orthorhombic silicon diarsenide was studied in LDA, where its calculated widest gap near the Fermi level equals 0.815 eV and its calculated gap between filled and empty levels equals 0.815 eV.

A S_Se center (site 1 of 2) in a sheet of ReSeTe (1 in every 12 substituted) was studied in HISS+SOC, where its calculated widest gap near the Fermi level equals 1.749 eV and its calculated gap between filled and empty levels equals 1.749 eV.